Computed values

Si at the Σ3 (111) symmetric tilt boundary about [1-10] in bcc W, interstitial solute, areal density 2.87 nm⁻²; PBEsol + spin-orbit coupling + Landauer transport (remark: the same calculation in r2SCAN missed its lab check on pure metals' clean boundaries; may not be converged); specific resistance added to the clean boundary's -0.070 fΩ m²; specific resistance 1.38 fΩ m²; mean electron reflection probability 52.2 %; Landauer conductance per area 0.3789 ×10¹⁵ S/m²
Zn at the Σ7 (321)[-111] symmetric tilt grain boundary in fcc Cu, substituting for Cu, 1.05 solute atoms per nm²; PBEsol + Landauer transport (remark: the same calculation in r2SCAN missed its lab check on pure metals' clean boundaries; may not be converged); specific resistance added to the clean boundary's -0.011 fΩ m²; specific resistance 0.144 fΩ m²; mean electron reflection probability 14.2 %; Landauer conductance per area 0.9834 ×10¹⁵ S/m²